Q: What does r2SCAN (VASP, on a learned potential's structure, coarse mesh) give for the Rh Σ19(331) grain boundary co-doped with Si and B in interstitial positions 2 and 3 respectively, plus B on the roomy Rh site and Si on the tight Rh site (2-fold cell)?
A: The average segregation energy per defect is -0.48 eV and the grain boundary energy is 0.304 J/m2.

Q: What does PET-MAD (a learned potential) give for a Σ11(113) grain boundary in Rh with S in hole 2?
A: The average segregation energy per defect is -0.836 eV, the grain boundary energy is -0.688 J/m2 and the excess volume ΔV/A is 1.15 angstrom.

Q: What does a tunnelling model on r2SCAN (VASP, relaxed, k points: 4) give for substitutional Ga on Si site 1 of plane 3, with 4 Si nearest neighbors, in sample 11 of an amorphous Ti0.50Si0.50 contact to Si?
A: The log10 of the specific contact resistivity in Ω·cm² is -9.09.

Task: estimate the PET-MAD (a learned potential) result for the Rh Σ3(111) grain boundary with F substituted at both the loose and tight sites (2× supercell).
Answer: average segregation energy per defect -1.47 eV, grain boundary energy -3.71 J/m2 and excess volume ΔV/A 2.04 angstrom